Simulation summary

Experiment gives bulk MgO (Fm-3m) a band gap of 7.7 eV (direct, optical). At the HISS level, the (11-20) surface of magnesium monoxide (MgO) (P63mc) (t_film = 4.9 Å) shows a theoretical energy gap of 4.96 eV. At the BEEF-vdW level, a slab model of the (10-10) surface of Mn2Ge (ca. 14 Å thick, outermost manganese exchanged for iron) shows a work function Φ of 4.86 eV. At the PBEsol level, V2MoPd (P4/mmm) shows a lowest Γ-point phonon frequency excluding acoustic modes (imaginary reported as negative) of 138.8 cm^-1. At the HSEsol level, Bi substituting for Ba (10-fold site) in Ba3SiO5 (I4/mcm) (1 in 12) shows a theoretical max. energy gap near E_F of 1.615 eV, a theoretical highest occupied to lowest unoccupied eigenvalue gap of 1.615 eV and a total spin moment m_s of the cell of 1 μB.